When WRuRhPt (Pmmm) is calculated with DFT-r2SCAN, the V/N is 14.4 Å^3/atom.

When monoclinic V2Ta2SrO11 (Cm, monoclinic) is calculated with DFT-r2SCAN, the average partial charge on strontium by Bader partitioning is 1.70 e, the average partial charge on tantalum by Bader partitioning is 3.10 e, the average partial charge on vanadium by Bader partitioning is 2.28 e and the average partial charge on oxygen by Bader partitioning is -1.13 e.

When triclinic YRbCs2F6 (P-1, triclinic) is calculated with r2SCAN+SOC, the VB spin splitting is 0.00 meV, the spin-splitting coefficient α_VB is 0.00 eV Å, the spin-splitting energy ΔE (CB) is 0.00 meV and the coefficient α of the linear-in-k spin splitting in the conduction band is 0.00 eV Å.

When tetragonal YGdSe2F2 (P4mm, tetragonal) is calculated with DFT-r2SCAN, the n-type DOS effective mass is 0.51 m_e, the effective density of states at the conduction band edge at 300 K is 9.1e+18 cm^-3, the energy offset of the next same-spin conduction band is 0.69 eV, the valence-band hole effective mass is 0.62 m_e, the hole DOS effective mass is 1.5 m_e and the effective density of states at the valence band edge at 300 K is 4.8e+19 cm^-3.

We ran r2SCAN+U on MnSiF6 (R-3) and found that its net magnetic moment μ is 0.00 μB/atom.

We ran DFT-r2SCAN on Ca3Zn4Ge2 (C2/m) and found that its mean Bader basin volume V_Bader of Ca is 14.3 Å3, its mean Bader basin volume V_Bader of Zn is 22.1 Å3 and its mean Bader basin volume V_Bader of Ge is 30.3 Å3.

When rhombohedral Sc8CP3Se4 (R-3m, rhombohedral) is calculated with DFT-r2SCAN, the K_0 is 100 GPa.

When orthorhombic ZnCs2GeS4 (Fddd, orthorhombic) is calculated with r2SCAN+rVV10 shifted to the HSE06 gap, the index of refraction along a at a wavelength of 589 nm is 2.12, the n_b(589 nm) is 2.00 and the refractive index along the c axis at 589 nm is 2.02.

We ran DFT-r2SCAN on hexagonal SnTiS2 (P6_3/mmc, hexagonal) and found that its average partial charge on titanium by Bader partitioning is 1.68 e, its average partial charge on tin by Bader partitioning is 0.45 e and its average partial charge on sulfur by Bader partitioning is -1.07 e.

When tetragonal Rh4TiCa2As3 (P-4m2, tetragonal) is calculated with DFT-r2SCAN, the plasma frequency is 2.60 eV, the rms Fermi velocity ⟨v_F²⟩^(1/2) is 3.08 ×10⁵ m/s, the ρ·λ is 23.8 ×10⁻¹⁶ Ω m², the minimum unscreened plasma frequency is 1.92 eV, the largest principal value of ω_p is 2.88 eV and the ρλ product along the best axis is 19.8 ×10⁻¹⁶ Ω m².

When hexagonal InSr3O (P6_3/mmc, hexagonal) is calculated with r2SCAN+rVV10, the In 5s orbital occupancy per atom is 1.6, the band center ε_5s − E_F of occupied In states is -4.91 eV, the In 5p orbital occupancy per atom is 3.6, the band center ε_5p − E_F of occupied In states is -0.79 eV, the O 2p orbital occupancy per atom is 5.4 and the band center ε_2p − E_F of occupied O states is -4.23 eV.

We ran DFT-r2SCAN on orthorhombic ThLa3N4 (Cmmm, orthorhombic) and found that its Th 5f orbital occupancy per atom is 0.5, its band center ε_5f − E_F of occupied Th states is -2.39 eV, its N 2p orbital occupancy per atom is 4.0 and its band center ε_2p − E_F of occupied N states is -2.63 eV.

We ran DFT-r2SCAN on tetragonal Li3SbS4 (I-42m, tetragonal) and found that its zz component of the Sb electric-field-gradient tensor in its principal axis system is 0.187 ×10²¹ V/m², its quadrupole asymmetry parameter for antimony is 0.00, its Sb quadrupolar coupling constant C_Q (absolute value) is 2.46 MHz, its maximum antimony nuclear quadrupole resonance (NQR) frequency is 0.737 MHz, its zz component of the S electric-field-gradient tensor in its principal axis system is 20.5 ×10²¹ V/m² and its quadrupole asymmetry parameter for sulfur is 0.05.

We ran DFT-r2SCAN on La3RhAg2In3 (P-62m) and found that its V/N is 25.1 Å^3/atom.

When orthorhombic Zn8AuAg4 (Pmm2, orthorhombic) is calculated with DFT-r2SCAN, the imaginary part of the interband dielectric function at 3 eV is 8.7 and the imaginary part of the interband dielectric function at 5 eV is 2.9.

When cubic Rh2ScSb (Fm-3m, cubic) is calculated with DFT-r2SCAN, the imaginary part of the interband dielectric function at 3 eV is 19 and the imaginary part of the interband dielectric function at 5 eV is 11.